Simulation summary

Ag₃NiHf₂ (#99) / GGA-PBEsol / bulk modulus B 147 GPa
La₄PoTe₃ (#221) / HSE / bulk modulus B 58 GPa
IrMg₃Ca₂ (#194) / GGA-PBEsol / bulk modulus B 51 GPa
TiHf₄N₄ (#87) / PET-MAD-S 1.6 (machine-learned potential) / bulk modulus B 212 GPa
Sr₂RbCsSb₂ (#99) / r²SCAN / bulk modulus B 16 GPa
strontium nitride fluoride (#227) / SevenNet-l3i5 (machine-learned potential) / bulk modulus B 53 GPa
Al₃Co₄Fe (#123) / PET-OMat-S (machine-learned potential) / bulk modulus B 172 GPa
Cd₃Zn₃S₄Se₂ (#1) / PET-OMat-S (machine-learned potential) / bulk modulus B 55 GPa